Computed values

The reaction N (adatom) + Ge (top layer) → N (top layer) + Ge (adatom) (an adatom's exchange into the top layer) on bare germanium (001) wafer surface, 2×1 reconstructed (2.56 nm² cell) was studied in rev-vdW-DF2//r2SCAN+rVV10 (remark: not checked against measurements; its electronic state is in doubt; may be too high, as neighbouring dimers tilt alike at a saddle), where its forward barrier, highest climb from a minimum to a saddle point equals 0.37 eV.
Cleavage on the (01-12) plane of O2 Si1 (P3121, no. 152) (α-quartz structure, cut between atomic planes 0.23 Å apart, with O outermost on one side and Si on the other) was studied in r2SCAN (remark: may depend on the slab's thickness; the indices depend on the axes' setting, which may be turned 180° about c from the usual one), where its largest site magnetic moment with the two halves moved rigidly far apart equals 0.73 Bohr magnetons.
Within r2SCAN+rVV10, a C atom (in C9H21O3Ti; bonded to 3 H and C; one of 6 alike) of the adsorbed product of the step O-H* + Ti(OiPr)4 → O-Ti(OiPr)3* + iPrOH on hydroxylated monoclinic ZrO2(001), with 7.5 bridging OH per nm² (coverage 0.93 per nm²) (remark: the product may have lower forms) is found to have a C–H bond length of 1.09 Å, a C–C bond length of 1.52 Å and a height along the surface normal, measured from the adsorbate-free slab's topmost heavy atom of 2.5 Å.
A surface Ga atom (bonded to 5 O, and to O of the adsorbate; 1.8 Å below the adsorbate-free surface's top heavy atom) beside the adsorbed product of the step O-GaEt2* + H2O → O-GaEt(OH)* + C2H6 (earlier: GaEt3 binds at O-H and loses Et as C2H6) on hydroxylated (010) surface of β-Ga2O3 with OH densities of 5.8 nm⁻² (terminal) and 5.8 nm⁻² (bridging) (coverage 0.73 per nm²) was studied in r2SCAN ΔSCF on r2SCAN+rVV10 geometries (remark: its lab check passed, but had no case like this; its calibration, in a metal, may not carry over; the product may have lower forms), where its Ga 2p3/2 core ionization energy (relative to the vacuum level of the surface with no adsorbate, calibrated using one experimental peak) equals 1122.30 eV.
Within PBEsol, substitutional Sn (on Ti) at the (113) twin interface in Strukturbericht C54 TiSi2 (1.4 solute atoms per nm², with a the shortest axis and c the longest) (remark: not checked against measurements) is found to have an E_seg at the most stable site vs. the same site type in bulk TiSi2 (negative if bound) of -1.93 eV.
A fluorine-on-oxygen substitution paired with a carbon-on-oxygen substitution in polar orthorhombic HfO2 (Pca21, no. 29) (charge +2, spin 1/2, on the O site with 3 Hf at a mean 2.10 Å and the O site with 3 Hf at a mean 2.10 Å, about C1 symmetry, nucleus: Hf with 6 O at 2.09 to 2.30 Å and 1 C at 2.23 Å, 2.23 Å from the atom with the most spin) was studied in PBEsol on HSE06 geometries (remark: the electron may be partly the host's own), where its Voronoi atomic spin population ρ equals 0.050 electrons.
The reaction B-O + CH3OH → B-OCH3 + H-O of one molecule with one B-O bond in amorphous Si28B6P4O75 (BPSG, 3 B : 2 P : 14 Si) (at one 1.35 Å bond picked for a low product, with the attacked B bonded to 3 O, and the leaving O to 1 B and 1 Si at an angle of 155° to the bond) was studied in transition-state theory on r2SCAN+rVV10 (remark: not checked against measurements; the glass is a bond-switching model; a higher saddle may lie on the way; no tunnelling or back reaction), where its base-10 logarithm of the ZPE-inclusive rate prefactor in s⁻¹ at 900 °C equals 13.7.
Within r2SCAN, a Zn atom (bonded to 4 O; 3.10 Å from the defect) at an O vacancy holding one H (charge +1; as H on metal; the missing O was bonded to 1 In, 1 Ga and 1 Zn; nearest metals Ga at 2.1 Å, Zn at 2.1 Å, In at 2.7 Å, Ga at 2.7 Å and Zn at 3.1 Å) in non-crystalline In–Ga–Zn oxide with [In]:[Ga]:[Zn] = 1:4:1 (remark: not checked against measurements; a learned potential made the glass; without the cell's charged background, about 0.2 eV higher per unit of positive charge; with the core hole its sign may differ) is found to have an initial-state Zn 1s core-level binding energy shift relative to the Zn average in the defect-free film of 0.06 eV and a ΔEB(Zn 1s, initial state) with respect to the same site in the defect-free cell of 0.04 eV.